At the r2SCAN-D4/SMD//B3LYP-D4 with no outer waters level, the aqueous half-reaction [Pd(OH)6]²⁻ + 2 H⁺ + 2 e⁻ ⇌ [Pd(OH)4]²⁻ + 2 H2O (remark: the same calculation in ωB97M-V/SMD missed its lab check; the method's mean absolute error on like measurements is 0.26 V) shows a standard reduction potential on the SHE scale of 0.88 V.
According to transition-state theory on PBE0-D3(BJ), the gas-phase reaction SnH3(NMe2) → SnH2 + HNMe2 (remark: not checked against measurements) has a log10[k∞(200 °C)/s⁻¹] of -5.9, a log10[k∞(300 °C)/s⁻¹] of -2.6 and a log10[k∞(400 °C)/s⁻¹] of -0.2.
At the PBE0-D3(BJ)//ωB97X-D3(BJ) level, the process e⁻ + WF3(OH) → WF3⁻ + OH (DEA, gas phase) (remark: not checked against measurements) shows a thermochemical threshold Eth(0 K) of 3.27 eV.
At the unimolecular rate theory on CCSD(T)//PBE0-D3(BJ) level, gaseous Ni(CO)4 (10 Pa in N2 carrier gas at 100 Pa) (remark: the same calculation in ωB97M-V missed its lab check on main-group rates; the program warned about an electronic state) shows a log10 of the upper limit to the total single-step unimolecular decomposition rate in s⁻¹ at 100 °C of -0.1, a log10 of the upper limit to the total single-step unimolecular decomposition rate in s⁻¹ at 200 °C of 2.6, a log10 of the upper limit to the total single-step unimolecular decomposition rate in s⁻¹ at 300 °C of 4.2, a log10 of the upper limit to the total single-step unimolecular decomposition rate in s⁻¹ at 400 °C of 5.1 and a lower bound on the temperature at which the total one-step unimolecular decomposition rate reaches 0.01 s⁻¹ of 55 °C.
According to HSE06-D3(BJ)//r2SCAN+rVV10 with a ωB97M-V cluster correction, the etch step (*O)3SiF + HF(g) + HF(g) → (*O)2SiF2 + *OH + HF(g) (HF breaking the Si-O back bond, with a second HF as the proton's relay) on α-cristobalite SiO2(101) with 4.9 F per nm² (1.63 nm² cell) (remark: not checked against measurements) has an energy change on co-adsorbing the two unreacted molecules (negative means bound) of -0.58 eV, a ΔE (separated reactants → separated products) of 0.14 eV and an E(adsorbed products) − E(separated reactants) of -0.17 eV.
At the RPBE level, Ti at the Σ5 (001) twist grain boundary in fcc Cu (one solute atom per 0.64 nm²) (remark: the same calculation in r2SCAN missed its lab check) shows an E_seg,min (from a bulk Cu substitutional site, negative if bound) of -0.22 eV.
At the LDA level, cerium-doped tetragonal-phase Hf0.5Zr0.5O2 (P42/nmc), doping level 6.25% of cation sites (epitaxially strained to the (111) plane of the polar phase at 0% biaxial strain, in its own lowest-energy orientation, single Hf15Zr15Ce2O64 SQS) (remark: the same calculation in r2SCAN+rVV10 missed its lab check) shows an energy referenced to the polar Pca21 film of 26.0 meV per formula unit.
According to r2SCAN+rVV10, GaMe3 adsorbed on Ru(0001), with a full layer of H in fcc hollows (undissociated, 0.99 molecules/nm²) has a Q_Bader(adsorbate), net of -0.02 e and an adsorption-induced work function change of -0.05 eV.
According to r2SCAN-D4//PBE0-D3(BJ), the gas-phase reaction Mo(OEt)5 → Mo(OEt)4 + OEt (remark: not checked against measurements) has a bond dissociation enthalpy at 298 K of 311.5 kJ mol⁻¹.
At the HSE06 level, the Sc_{Ge} defect in zinc-blende Ge0.5Si0.5 (No. 216) (remark: not checked against measurements) shows a maximum stable charge state of 0.00 e and a lowest stable defect charge state of -1 e.
According to r2SCAN, Lu-doped β-Ga2O3 (C2/m, 8.33% of Ga sites substituted, 3.2×10²¹ cm⁻³) (periodic array of neutral dopants, site beside 6 O, at the undoped r2SCAN lattice, site symmetry m) (remark: not checked against measurements) has an interatomic distance from Lu averaged over its first nearest neighbors (1NN) of 2.150 Å, a smallest interatomic separation between Lu and its nearest neighbors (NN) of 2.079 Å, a longest Lu nearest-neighbor bond length of 2.223 Å, a distance of Lu from the ideal lattice position of 0.14 Å and an average distance from the original host atom to its nearest neighbors before substitution of 1.998 Å.
At the r2SCAN+rVV10 with HSE06 band edges level, the Ge_{W} defect in tungstenite (tungsten disulphide) (No. 194) shows a zero-phonon line for hole capture in charge state -2 of 0.92 eV, a reorganisation energy λ for hole capture by a centre of charge -2 of 0.04 eV and an emission FWHM at room temperature for hole capture in charge state -2 of 0.10 eV.